Computed values

| crystal | symmetry | system | theory | remark | result |
|---|---|---|---|---|---|
| sodium oxide | Pnma | uniaxial strain ε = +1% along [100] | DFT (PBE) | - | total energy per atom referenced to zero strain 0.304 meV atom⁻¹; uniaxial stress (+ tensile, − compressive) 0.765 GPa |
| BaSrGa4Te8 (barium strontium gallium telluride) | C2 | - | DFT (LDA) | doubtful: it includes the strain energy of another functional's geometry | E_f -0.73 eV per atom |